Simulation summary

TiMnFe2Ir2Al2 (space group P-4m2) | SevenNet-l3i5 (machine-learned potential) | lowest optical phonon at the zone centre (negative if imaginary) 89.14 cm⁻¹
Ti3Nb2V2 (space group C2/m) | DFT-PBEsol | lowest optical phonon at the zone centre (negative if imaginary) 74.32 cm⁻¹